Simulation summary

| crystal | space group | method | result |
|---|---|---|---|
| orthorhombic Ru2P (diruthenium phosphide) | No. 62 | r²SCAN | average Bader charge of Ru 0.08 e; average Bader charge of P -0.16 e |
| orthorhombic Sc2OSe2 | No. 72 | r²SCAN | average Bader charge of Sc 1.90 e; average Bader charge of O -1.38 e; average Bader charge of Se -1.21 e |
| monoclinic Ga6Sr5O14 | No. 14 | r²SCAN | average Bader charge of Sr 1.63 e; average Bader charge of Ga 1.88 e; average Bader charge of O -1.39 e |
| tetragonal Au4AgTa | No. 123 | r²SCAN | average Bader charge of Ta 1.23 e; average Bader charge of Ag 0.23 e; average Bader charge of Au -0.36 e |
| tetragonal InGd2Ge2 | No. 127 | r²SCAN | average Bader charge of Gd 1.43 e; average Bader charge of In -0.36 e; average Bader charge of Ge -1.25 e |
| trigonal CrPbSbO6 | No. 163 | r2SCAN+U | average Bader charge of Pb 2.22 e; average Bader charge of Cr 1.91 e; average Bader charge of Sb 3.07 e; average Bader charge of O -1.20 e |
| orthorhombic ZnPd14Rh | No. 38 | r²SCAN | average Bader charge of Rh 0.03 e; average Bader charge of Pd -0.04 e; average Bader charge of Zn 0.59 e |
| orthorhombic AuBa | No. 63 | r²SCAN | average Bader charge of Ba 1.21 e; average Bader charge of Au -1.21 e |
| monoclinic CrMnBa2O6 | No. 12 | r2SCAN+U | average Bader charge of Ba 1.65 e; average Bader charge of Mn 1.89 e; average Bader charge of Cr 1.99 e; average Bader charge of O -1.20 e |
| Sr2PdAu3As4 | P-4m2 | r²SCAN | average Bader charge of Sr 1.47 e; average Bader charge of Pd -0.30 e; average Bader charge of Au -0.56 e; average Bader charge of As -0.24 e |
| rhombohedral AlCu2IrSc4 | No. 166 | r²SCAN | average Bader charge of Sc 1.50 e; average Bader charge of Ir -2.52 e; average Bader charge of Cu -1.18 e; average Bader charge of Al -1.09 e |
| tetragonal NpK2S4 | No. 139 | r2SCAN+rVV10 | average Bader charge of K 0.85 e; average Bader charge of Np 1.97 e; average Bader charge of S -0.92 e |
| monoclinic InIr2Ca2Ge3 | No. 8 | r²SCAN | average Bader charge of Ca 1.39 e; average Bader charge of Ir -1.37 e; average Bader charge of In 0.17 e; average Bader charge of Ge -0.07 e |
| hexagonal Pt5Ba | No. 191 | r²SCAN | average Bader charge of Ba 1.36 e; average Bader charge of Pt -0.27 e |
| hexagonal Sn3Au7Gd3 | No. 176 | r²SCAN | average Bader charge of Gd 1.70 e; average Bader charge of Au -0.82 e; average Bader charge of Sn 0.22 e |
| Ti2VAl | Cmcm | r²SCAN | average Bader charge of Ti 0.76 e; average Bader charge of V -0.28 e; average Bader charge of Al -1.23 e |